Calculated properties

[r²SCAN+D3(BJ)-ATM] Sc4AuGa3 (P4/mmm), (1 1 0) slab, 9.4 Å film: N(E) within ~0.2 eV of E_F = 0.762 states/eV per atom